Simulation summary

1. In2Ga5As7 (P1): PET-MAD-S 1.6 (machine-learned potential) θ_D from the mean sound velocity 293.9 K
2. zinc-blende Si₀.₅Ge₀.₅: PBE0@PBE calculated lowest direct bandgap 3.175 eV
3. orthorhombic indium chromium gallium oxide In₂Cr₂Ga₂O₉ (Pbam): PBE+U largest local spin magnetic moment μ_spin 2.930 μ_B
4. zinc-blende ZnS, -2.4% uniaxial deformation along [110], cell otherwise fixed: SevenNet-l3i5 (machine-learned potential) strain-induced change in total energy 4.426 meV per atom, axial stress under uniaxial loading (tensile positive) -2.964 GPa